Computed values

Crystal	System	Theory	Remark	Result
3-monolayer-thick WSe2 film stacked AbA/BcB/AbA	site letters run upward through the stack, cations lowercase and anions uppercase	rev-vdW-DF2	not checked against measurements	mean electrostatic potential at layer 2's atoms minus layer 1's (from the bottom) -40.8 mV; mean electrostatic potential at layer 3's atoms minus layer 2's (from the bottom) 40.8 mV
van der Waals stack of 5 WS2 sheets in the order AbA, BcB, AbA, CaC, AbA	site letters run upward through the stack, cations lowercase and anions uppercase	optB86b-vdW	not checked against measurements	mean electrostatic potential at layer 2's atoms minus layer 1's (from the bottom) -48.7 mV; mean electrostatic potential at layer 3's atoms minus layer 2's (from the bottom) 56.8 mV; mean electrostatic potential at layer 4's atoms minus layer 3's (from the bottom) 57.0 mV; mean electrostatic potential at layer 5's atoms minus layer 4's (from the bottom) -63.8 mV
7L-MoSe2 in the AbA/BcB/CaC/AbA/BcB/CaC/AbA stacking configuration	site letters run upward through the stack, cations lowercase and anions uppercase	r²SCAN+rVV10	not checked against measurements	mean electrostatic potential at layer 2's atoms minus layer 1's (from the bottom) -40.3 mV; electron transfer upward from layer 1 to layer 2 1.40 ×10¹² cm⁻²; mean electrostatic potential at layer 3's atoms minus layer 2's (from the bottom) -49.6 mV; electron transfer upward from layer 2 to layer 3 1.51 ×10¹² cm⁻²; mean electrostatic potential at layer 4's atoms minus layer 3's (from the bottom) -50.2 mV; electron transfer upward from layer 3 to layer 4 1.53 ×10¹² cm⁻²
7-layer stack of BN in Ab Bc Ca Ab Bc Ca Ab stacking	site letters run upward through the stack, cations lowercase and anions uppercase	optB86b-vdW	not checked against measurements	mean electrostatic potential at layer 2's atoms minus layer 1's (from the bottom) 163.3 mV; mean electrostatic potential at layer 3's atoms minus layer 2's (from the bottom) 147.8 mV; mean electrostatic potential at layer 4's atoms minus layer 3's (from the bottom) 147.0 mV; mean electrostatic potential at layer 5's atoms minus layer 4's (from the bottom) 146.7 mV; mean electrostatic potential at layer 6's atoms minus layer 5's (from the bottom) 145.2 mV; mean electrostatic potential at layer 7's atoms minus layer 6's (from the bottom) 117.9 mV
a 6-layer stack of H-MoTe2 in AbA BcB AbA BcB AbA BcB stacking	sites lettered from the bottom, anions in capitals	LDA	not checked against measurements	mean electrostatic potential at layer 2's atoms minus layer 1's (from the bottom) -48.9 mV; mean electrostatic potential at layer 3's atoms minus layer 2's (from the bottom) 58.2 mV; mean electrostatic potential at layer 4's atoms minus layer 3's (from the bottom) -58.6 mV; mean electrostatic potential at layer 5's atoms minus layer 4's (from the bottom) 59.0 mV; mean electrostatic potential at layer 6's atoms minus layer 5's (from the bottom) -75.4 mV
4-layer-thick MoS2 film with an AbA–CaC–AcA–CaC stacking pattern	site letters run upward through the stack, cations lowercase and anions uppercase	LDA	not checked against measurements	mean electrostatic potential at layer 2's atoms minus layer 1's (from the bottom) 93.8 mV; mean electrostatic potential at layer 3's atoms minus layer 2's (from the bottom) -0.6 mV; mean electrostatic potential at layer 4's atoms minus layer 3's (from the bottom) -12.9 mV
a 4-layer stack of InSe in AbbA BccB CbbC BccB stacking	sites lettered from the bottom, anions in capitals	LDA	not checked against measurements	mean electrostatic potential at layer 2's atoms minus layer 1's (from the bottom) 2.3 mV; mean electrostatic potential at layer 3's atoms minus layer 2's (from the bottom) 1.0 mV; mean electrostatic potential at layer 4's atoms minus layer 3's (from the bottom) -18.1 mV
stack of α-In2Se3-type In2S3 (fourfold side up), α-In2Se3-type In2S3 (fourfold side down) and α-In2Se3-type In2S3 (fourfold side down) (bottom to top) in AcBbA BaAcB AbBcA stacking	site letters run upward through the stack, cations lowercase and anions uppercase	r²SCAN+rVV10	not checked against measurements; rough, as the gap is nearly or fully closed	mean electrostatic potential at layer 2's atoms minus layer 1's (from the bottom) 96.3 mV; electron transfer upward from layer 1 to layer 2 -1.93 ×10¹² cm⁻²; mean electrostatic potential at layer 3's atoms minus layer 2's (from the bottom) -1444.2 mV; electron transfer upward from layer 2 to layer 3 -5.36 ×10¹² cm⁻²